Calculated properties

Task: estimate the CCSD(T)//ωB97X-D3(BJ) result for gaseous SiH3(NCO) (name: (isocyanato)silane) (remark: not checked against measurements; the ion is at best metastable).
Answer: adiabatic EA -0.37 eV and anion vertical electron detachment energy (VEDE) 1.21 eV

Q: What does r²SCAN on HSE06 geometries give for the indium-vacancy pair (InHf–VO) in baddeleyite-type HfO2 (charge -2, spin 1/2, on the O site with 3 Hf at a mean 2.08 Å, about C1 symmetry, nucleus: O with 4 Hf at 2.13 to 2.26 Å, 2.2 Å from the atom with the most spin) (remark: in a test radical the isotropic part was over 25% off the all-electron value)?
A: The isotropic part of the ¹⁷O hyperfine tensor is -7.39 MHz and the ¹⁷O dipolar hyperfine coupling T (A∥ = a_iso + 2T) is -6.15 MHz.

Task: estimate the r²SCAN+rVV10 result for SOCl2 adsorbed on the clean W(110) surface (coverage 0.88 per nm², reacted: split into S (on W), O (on W) and 2 × Cl (on W), 1 S-O and 2 S-Cl bonds opened).
Answer: Ec^nl contribution to E_ads -0.63 eV

Task: estimate the PBEsol ΔSCF on r²SCAN+rVV10 geometries result for an N atom (bonded to 2 C and Ti; one of 2 alike) of intact adsorbed Ti(NMe2)4 on bare amorphous InGaZnO4 (coverage 0.86 per nm²) (remark: its lab check passed, but had no case like this; one small patch, and a learned potential made the glass; at best metastable, as a reacted form is lower).
Answer: nitrogen 1s ionisation energy referred to the adsorbate-free surface's vacuum level after calibration against a single measured line 403.59 eV